Calculated properties

Task: estimate the DFT-PBEsol result for an As dopant on a S site (As_S) (next to 1 Mo and 2 W) in a sheet of MoWS2Te2 (1 in 12) (remark: doubtful).
Answer: electron affinity (EA) 4.37 eV

Task: estimate the HSE12s result for a (010)-oriented W2K2O7 surface [No. 14] (20.6 Å film).
Answer: electron affinity (EA) 2.84 eV

Task: estimate the TASK result for a freestanding sheet of Ge2Bi2Se5.
Answer: electron affinity (EA) 4.29 eV

Q: What does DFT (r2SCAN) give for a (100)-oriented VAgF6 surface [No. 12] (7.8 Å film)?
A: The electron affinity (EA) is 6.68 eV.

Q: What does WC give for the (001) surface of WTiO4 [P21] (10.1 Å film)?
A: The electron affinity (EA) is 5.66 eV.

Task: estimate the hybrid DFT (HSE06) result for the (001) surface of SrLa2SnO6 [P21/c] (9.0 Å film).
Answer: electron affinity (EA) 2.48 eV

Task: estimate the HISS result for a freestanding sheet of NiSn2F6 [No. 147] (2 layers).
Answer: electron affinity (EA) 2.47 eV

In the lab, HfO2 (phase not stated) shows an electron affinity of 2.7 eV.
Q: What does DFT-PBEsol give for a (110)-oriented monoclinic HfO2 surface [No. 14] (7.2 Å film)?
A: The electron affinity (EA) is 2.09 eV.

Task: estimate the rVV10 result for a freestanding sheet of Re2SSe3 [No. 2] (2 layers).
Answer: electron affinity (EA) 4.26 eV

Task: estimate the DFT (LDA) result for a (110)-oriented SnPo surface [No. 216] (7.6 Å film).
Answer: electron affinity (EA) 4.25 eV

Task: estimate the vdW-DF-cx result for a freestanding sheet of TlCl2Br [No. 8] (2 layers) (remark: doubtful).
Answer: electron affinity (EA) 5.30 eV

Task: estimate the TM result for a (100)-oriented BaLi2As2 surface [No. 139] (9.0 Å film).
Answer: electron affinity (EA) 2.51 eV